Computed values

## 2H-TaS₂, bismuth substituting for tantalum (Bi_Ta), 12.5% Bi
HSE06+D3(BJ) results
remark: doubtful: the cells may differ in a second way, such as a distortion that only some of them made, so their differences needn't come from the stated change
density of electronic states g(E) within roughly 0.4 eV on either side of the Fermi level: 0.333 states/eV per atom

## GaAl2Te3 in C2/m, sheet, 1 layer
HISS results
computed Eg^dir: 2.666 eV

## Ca₃HfTi₂Ir₃Ga₃ in Imm2, #44
TM results
computed band gap Eg: 0.78 eV

## ordered Mg₀.₂₅Cd₀.₇₅Te in I4̄2m, #121
r2SCAN results
computed maximum bandgap in the neighbourhood of the Fermi energy: 1.627 eV
computed energy separation between the highest filled and lowest empty states: 1.627 eV

## Hf₃Ir₂Au₃ in P6̄2m, #189
HSE06 results
remark: doubtful
density of electronic states g(E) within roughly 0.4 eV on either side of the Fermi level: 0.362 states/eV per atom

## Sc₄In₂Al₂ON₇ in R3m, #160, far pair
r2SCAN results
remark: doubtful: the cell, or its vacuum, may be too small for this result
pair interaction energy E_int (negative values indicate attraction): 0.523 eV

## Y₂FeAl₆ in Fm3̄m, #225
r2SCAN results
remark: doubtful
density of electronic states g(E) within roughly 0.4 eV on either side of the Fermi level: 0.367 states/eV per atom
spin polarization near EF: -32.14 %
Hill-averaged shear modulus GH: 35.40 GPa
Young's modulus (Voigt–Reuss–Hill average): 93.32 GPa
C11: 201.3 GPa
C12: 27.63 GPa

## HfNb₂TiO₈ in Pmm2, #25, neutral missing niobium atom (v_Nb) (site 1 of 2), 24-atom cell
r2SCAN results
mean outward NN displacement Δr around the defect: 0.153 Å
maximum displacement of a host atom from its unrelaxed position: 0.394 Å

## AlB₂PAs₂ in Imm2, #44, silicon substituting for arsenic (Si_As), 1 in 18
HSE06 results
computed maximum bandgap in the neighbourhood of the Fermi energy: 1.034 eV
computed energy separation between the highest filled and lowest empty states: 0.000 eV

## La₂Zn₂In in P4/mbm, #127, neutral lanthanum-on-indium antisite (La_In), 30-atom cell, from the pure elements
PET-OMat-S (machine-learned potential) results
formation enthalpy: 1.15 eV

## SrCa2Pt8Pd in C2/m, neutral Pd-on-Pt antisite (7-fold site), 36-atom cell, from the pure elements
r2SCAN+SOC results
remark: doubtful: it includes the strain energy of another functional's geometry
formation enthalpy: 0.34 eV

## WGeAs in C2/m, (010) surface, 8.1 Å film
r2SCAN+SOC results
computed band gap Eg: 0.00 eV

## Ca2PbBr6, Se substituting for Br (next to 1 Ca and 2 Pb) in a sheet, 1 in 18
HSEsol results
computed maximum bandgap in the neighbourhood of the Fermi energy: 3.013 eV
M_tot per cell: 1 μ_B
largest local magnetic moment (spin contribution): 0.555 μ_B

## ScTi₃ in P6₃/mmc, #194, neutral missing scandium atom (v_Sc), 24-atom cell
PBEsol+DMFT results
largest screened d-shell local moment in the paramagnetic phase: 0.244 μ_B
highest instantaneous on-site magnetic moment of the d electrons: 1.712 μ_B

## Sn₃O₄ in P2₁/c, #14, cobalt substituting for tin (Co_Sn) (6-fold site), 1 in 12
r2SCAN results
remark: doubtful: the moment doesn't fit the electron count, so bands are partly filled on this k-mesh
M_tot per cell: 4.035 μ_B
largest local magnetic moment (spin contribution): 3.046 μ_B

## Ti2FeIn, (110) film, about 8 Å thick (on the ordered crystal's own axes), with Al for the outermost In
PBEsol results
⟨dNN⟩: 2.509 Å
vertical distance between the top and bottom atoms: 6.097 Å
first-neighbor distance from a substitutional site to the film's host atoms: 2.819 Å

## Zr₃Ir₂NiZn₂Ga in Cm, #8, scandium substituting for zirconium (Sc_Zr) (site 1 of 2), 1 in 9
r2SCAN results
cell parameter a: 7.096 Å
b: 12.39 Å
c lattice constant: 3.383 Å
average distance from the dopant site to its 13 nearest neighbors: 2.975 Å
volumetric strain based on volume per atom: -0.193 %

## SiBiTe3 in R-3
MS1 results
remark: doubtful: it includes the strain energy of another functional's geometry
heat of formation: -0.15 eV atom⁻¹

## TaAu₄ in C2/m, #12, neutral missing gold atom (v_Au) (site 2 of 2), 30-atom cell, Au-rich
r2SCAN results
formation enthalpy: 0.57 eV

## TlF, (010) film, about 9 Å thick, with In for the outermost Tl
rVV10 results
conduction band minimum below the vacuum level: 3.43 eV

## MgRhPdGa in F4̄3m, #216, neutral missing rhodium atom (v_Rh), 32-atom cell
LDA results
density of electronic states g(E) within roughly 0.4 eV on either side of the Fermi level: 0.367 states/eV per atom

## ZrMo₄, (100) film, about 7 Å thick ({210} on the underlying cubic axes), with Nb for the outermost Mo
HSE06 results
remark: doubtful
density of electronic states g(E) within roughly 0.2 eV on either side of the Fermi level: 0.707 states/eV per atom

## YSeF(101̄0) slab in P6₃/mmc, #194, 7.0 Å film
r2SCAN+D3(BJ) results
E_surf: 0.98 J m⁻²

## RbMnI3 in P-1, Br substituting for I (4-fold site), 1 in 18
GW (G0W0@r2SCAN) results
computed maximum bandgap in the neighbourhood of the Fermi energy: 5.283 eV
computed energy separation between the highest filled and lowest empty states: 5.283 eV